Crystal  Symmetry  Case  Theory  Remark  Result
Ti2NiCN2  P3m1, no. 156  -  DFT-PBEsol  -  near-Fermi-level density of states (DOS, window half-width ≈ 0.2 eV) 0.507 states/eV per atom
CsCl-type AuMg  -  -  PET-OMat-S (machine-learned potential)  -  GH 32.49 GPa; VRH Young's modulus 85.94 GPa; single-crystal elastic constant C11 104.8 GPa; single-crystal elastic constant C12 68.63 GPa; single-crystal elastic constant C44 48.05 GPa; Poisson's ratio (Voigt–Reuss–Hill average) 0.323
PbZnTe2  R-3m  -  PET-OMAD-S (machine-learned potential)  -  min. optical phonon freq. at Γ (imag. as negative) 29.33 cm-1
NbPtS4  -  two-dimensional crystal, biaxial in-plane strain ε = +1.2%  vdW-DF-C09  doubtful: the average over energy may be far from the value at the Fermi level itself, and can even change the other way  near-Fermi-level density of states (DOS, window half-width ≈ 0.2 eV) 0.583 states/eV per atom